1. rhombohedral cadmium zirconate (space group R3c), uniaxial strain ∥ [1$\bar{1}$00]: +3%: MACE-MPA-0 (machine-learned potential) E(ε) − E(0) 6.270 meV per atom, uniaxial stress (+ tensile, − compressive) 4.979 GPa
2. rhombohedral ordered Ga$_{0.5}$Al$_{1.5}$O$_3$ (space group R3): r2SCAN electron effective mass 0.40 m₀